* BiSb3Te3 in R-3m: r²SCAN+rVV10 compression modulus 34 GPa
* D019 Fe3Sn in P63/mmc: r2SCAN meta-GGA compression modulus 117 GPa
* BaRh2B2 in I4/mmm: r2SCAN meta-GGA compression modulus 98 GPa
* Ag2CdSiTe3Se in P1: r²SCAN+rVV10 compression modulus 43 GPa
* Th3C2O in Immm: r²SCAN+rVV10 compression modulus 159 GPa
* Mg4CdSe5 in P3m1: r2SCAN meta-GGA compression modulus 50 GPa
* CaBi2O6 in P-31m: r²SCAN+rVV10 compression modulus 95 GPa
* LiMgVO4 in Cmcm: DFT-LDA compression modulus 111 GPa
* K4Fe2O5 in P21/c: r2SCAN meta-GGA compression modulus 53 GPa
* HoMoN2 in Pnma: r2SCAN meta-GGA compression modulus 237 GPa
* ZrTi3As2 in I4mm: r²SCAN+rVV10 compression modulus 147 GPa
* Ba2NiRuO6 in P-3m1: r2SCAN meta-GGA compression modulus 133 GPa
* NiPdSi2 in Pmc21: r²SCAN+rVV10 compression modulus 178 GPa
* V3Cr2B6 in Cmmm: r2SCAN meta-GGA compression modulus 303 GPa
* In2SnS in I-42d: r2SCAN meta-GGA compression modulus 43 GPa
* Mg6VO8 in I4/mmm: r²SCAN+U compression modulus 149 GPa
* Zr2BS in R-3m: r2SCAN meta-GGA compression modulus 144 GPa
* spinel Cu2GeO4 in I41/amd: r2SCAN meta-GGA compression modulus 108 GPa
* Ra4Al2O7 in P21/c: r2SCAN meta-GGA compression modulus 56 GPa
* Nb2Cr3Al in R-3m: r2SCAN meta-GGA compression modulus 214 GPa
* thallium(I) orthoborate in P63/m: r²SCAN+rVV10 compression modulus 29 GPa
* Y2Pt2O7 in Fd-3m: r2SCAN meta-GGA compression modulus 212 GPa
* MnFeGe2 in P21: r2SCAN meta-GGA compression modulus 92 GPa
* CaTb2S4 in Fd-3m: r2SCAN meta-GGA compression modulus 61 GPa